DFT results

| compound | case | theory | remark | result |
|---|---|---|---|---|
| Cl atom loss from gaseous WF3Cl to form WF3 | - | ωB97M-V//ωB97X-D3(BJ) | not checked against measurements; a ground state's spin is unsure | bond dissociation energy at 0 K 3.89 eV |
| reaction of NH3(aq) with the low-k SiOCH model cluster Si(CH3)(OH)2-OSiH3 that cleaves the Si–O bond | 3 extra explicit H2O, [etchant] = 1 M, associative pathway | LC-ωPBE-D3(BJ)/SMD//B3LYP-D4 | this method missed its lab check | Gibbs energy barrier at 25 °C (largest rise from the reactants or any minimum reached first) 112.4 kJ/mol; log10 of the Eyring rate per bond in s⁻¹ (25 °C, 1 mol/L of etchant) -6.9 |